## clean RuAl(110) slab, surface Al atom (bonded to 6 Ru and Al, and to F of the adsorbate; 0.2 Å above the adsorbate-free surface's top heavy atom; one of 2 alike) beside intact adsorbed MoF6, coverage 1.00 per nm²
PBEsol ΔSCF on r2SCAN+rVV10 geometries results
remark: its lab check passed, but had no case like this; partly dissociated, with a bond stretched by over 18%; at best metastable, as a reacted form is lower
core-level Al 2p3/2 binding-energy shift (relative to the substrate's own line): 0.70 eV